{"compound": "Mo(110) (clean surface)", "system": "surface Mo atom (bonded to 10 Mo, and to 2 C of the adsorbate; 0.2 Å above the adsorbate-free surface's top heavy atom) beside intact adsorbed HfCp(NMe2)3, coverage 0.89 per nm²", "method": "r2SCAN+rVV10", "remark": "partly dissociated, with a bond stretched by over 18%", "shortest bond length Mo-Mo [Å]": 2.64, "longest bond length Mo-Mo [Å]": 3.25, "shortest bond length Mo-C (to the adsorbate) [Å]": 2.48, "longest bond length Mo-C (to the adsorbate) [Å]": 2.54}